First-principles data

With HSE06 (relaxed in HSE06), we obtain for hydrogen interstitial in low-density a-InGaZnO₄ with a density of 4.75 g cm⁻³ (realization no. 8 of the 168-atom cell) (remark: a learned potential made the glass; the activation energy is too high, to judge by measurements) a long-range migration barrier from the deepest site (charge +1) of 1.88 eV.